Simulation summary

| Compound | Symmetry | System | Method | Remark | Result |
|---|---|---|---|---|---|
| Co3 Cu1 Ni2 | No. 164 | Fe_Co (next to 9 Co and 3 Ni), dopant: Fe, 16.7% | PBE | - | density of states within about 0.4 eV of the Fermi level 1.035 states/eV per atom; spin polarisation near the Fermi level -63.01 %; net spin moment of the cell 13.25 μB; largest spin moment on one atom 2.590 μB |
| N6 Ta5 V1 | No. 174 | - | LDA | - | density of states within about 0.4 eV of the Fermi level 0.183 states/eV per atom |
| Ti7C3N4 | R3m | - | LDA | - | density of states within about 0.4 eV of the Fermi level 0.320 states/eV per atom |
| Hf2 Sn1 Te6 | No. 164 | In_Sn, site fraction 1/4 | optB88-vdW | - | density of states within about 0.4 eV of the Fermi level 0.329 states/eV per atom |
| Ir2 Ni1 Pt1 Si4 | No. 6 | - | PBE | - | density of states within about 0.4 eV of the Fermi level 0.212 states/eV per atom |
| β-TiCl₃ | - | Zr_Ti, site fraction 1/6 | rev-vdW-DF2 | doubtful | density of states within about 0.4 eV of the Fermi level 0.478 states/eV per atom; spin polarisation near the Fermi level 26.64 % |
| Au1 La2 Pt3 Si4 | No. 5 | - | PBEsol | - | density of states within about 0.4 eV of the Fermi level 0.406 states/eV per atom |
| HfZr3TiN5 | R3m | C substituting for N (site 1 of 5), 6.67% C | LDA | - | density of states within about 0.4 eV of the Fermi level 0.328 states/eV per atom |
| S2 Ta1 | - | ultrathin sheet | LDA | doubtful | density of states within about 0.4 eV of the Fermi level 0.591 states/eV per atom |
| TaSi4C5 | P3m1 | Sb substituting for Si (site 1 of 4), 1 in 16 | r²SCAN | doubtful: the average over energy may be far from the value at the Fermi level itself, and can even change the other way | density of states within about 0.4 eV of the Fermi level 0.177 states/eV per atom |
| TaWS2Se2 | P3m1 | neutral S interstitial, 24-atom cell | rVV10 | - | density of states within about 0.4 eV of the Fermi level 0.317 states/eV per atom |
| Al1 In3 N4 Ti12 | No. 229 | C_N, dopant: C, 25% | PBEsol | - | density of states within about 0.4 eV of the Fermi level 0.948 states/eV per atom |
| Si4 Ti1 V1 | No. 22 | - | PBEsol | - | density of states within about 0.4 eV of the Fermi level 0.358 states/eV per atom |
| Mg10InAs | Amm2 | Cd substituting for Mg (site 6 of 7), 3.33% Cd | PBEsol | - | density of states within about 0.4 eV of the Fermi level 0.391 states/eV per atom |
| Ba1 Cl1 Ge2 Hf1 | No. 9 | - | AM05 | - | density of states within about 0.4 eV of the Fermi level 0.388 states/eV per atom |
| Al | No. 225 | Cd_Al, dopant: Cd, 3.7% | SCAN | doubtful: the k-mesh, or the interpolation on it, may be too coarse | density of states within about 0.4 eV of the Fermi level 0.384 states/eV per atom |
| C1 N2 Ti3 | No. 164 | V_Ti× (next to 6 N), 24-atom simulation cell | PBEsol | - | density of states within about 0.4 eV of the Fermi level 0.242 states/eV per atom |
| Nb1 Se2 Ta2 Te4 | No. 8 | Se_Ta× (6-fold site), 27-atom simulation cell | optB88-vdW | - | density of states within about 0.4 eV of the Fermi level 0.417 states/eV per atom |
| AlB2-type TiB₂ | - | V_Ti×, 24-atom simulation cell | PBEsol | - | density of states within about 0.4 eV of the Fermi level 0.190 states/eV per atom |
| B2 Co2 Fe1 Ni1 | No. 8 | Ru_Fe, site fraction 1/6 | PBEsol | - | density of states within about 0.4 eV of the Fermi level 1.021 states/eV per atom; spin polarisation near the Fermi level -40.26 %; net spin moment of the cell 20.25 μB; largest spin moment on one atom 1.920 μB |
| Nb1 S2 Se2 W1 | No. 156 | Sb_Se (next to 3 Nb), site fraction 1/8 | GFN1-xTB (tight binding) | - | density of states within about 0.4 eV of the Fermi level 0.554 states/eV per atom |
| Hf4 N5 Zr1 | No. 71 | O_N (site 3 of 3), dopant: O, 10% | PBE | - | density of states within about 0.4 eV of the Fermi level 0.320 states/eV per atom |
| θ-Al₂Cu | No. 140 | - | PBEsol | - | density of states within about 0.4 eV of the Fermi level 0.344 states/eV per atom |
| Bi1 Ga2 In2 P3 | No. 8 | - | PBEsol | - | density of states within about 0.4 eV of the Fermi level 0.106 states/eV per atom |
| As3 P1 Sn4 | No. 221 | Se_P, site fraction 1/4 | PBEsol | - | density of states within about 0.4 eV of the Fermi level 0.376 states/eV per atom |
| TaMoN | P4/nmm | P substituting for N, 1 in 8 | LAK | - | density of states within about 0.4 eV of the Fermi level 0.259 states/eV per atom |
| Hg1 Mg2 O4 Zn1 | No. 123 | - | PBEsol | - | density of states within about 0.4 eV of the Fermi level 0.085 states/eV per atom |
| ZrNbO4 | P-4m2 | - | LDA | doubtful | density of states within about 0.4 eV of the Fermi level 0.505 states/eV per atom |
| Ir1 O4 Pt1 | No. 47 | - | revPBE | - | density of states within about 0.4 eV of the Fermi level 0.504 states/eV per atom |
| N1 Ta1 | No. 187 | Hf_Ta, -2.4% equibiaxial strain parallel to (0001), Hf doping level 5.56% | PBEsol | - | density of states within about 0.4 eV of the Fermi level 0.133 states/eV per atom |
| Nb2MoSi6 | C222 | neutral Mo vacancy, 36-atom cell | rSCAN | - | density of states within about 0.4 eV of the Fermi level 0.315 states/eV per atom |
| Ge2 Pt5 Ru2 Si2 | No. 156 | - | optB86b-vdW | - | density of states within about 0.4 eV of the Fermi level 0.491 states/eV per atom |